Calculated properties

Si(110) with a single hydrogen atom chemisorbed on each first-layer silicon atom, etch step (*Si)(*SiH)2SiF + HF(g) + H2O(g) → (*Si)(*SiH)SiF2 + *SiH2 + H2O(g) (HF breaking the Si-Si chain bond, with H2O as the proton's relay), simulation box with 1.25 nm² in-plane area; r2SCAN+rVV10 (remark: its k-points omit Γ, so the gap may be too wide); slab LUMO energy vs. vacuum after reaction, with any gas-phase product removed: -3.45 eV